At the PBE level, Nb5CN4 (P-6m2) (at 3 GPa) shows a near-Fermi-level density of states (DOS, window half-width ≈ 0.2 eV) of 0.288 states/eV per atom. At the GFN1-xTB (tight binding) level, Ga5AlN6 (Cm) (-3% biaxial strain in the (001) plane) shows a strain energy of 13.15 meV per atom and an avg. in-plane stress (+ = tension) of -5.631 GPa.